First-principles data

Within RPBE, Al diffusion along the symmetric tilt grain boundary of hcp Ru with boundary plane (11-22) and tilt axis [1-100] (remark: the same calculation in r2SCAN missed its lab check) is found to have a segregation energy from its most stable site in bulk Ru (negative if bound) of -0.29 eV.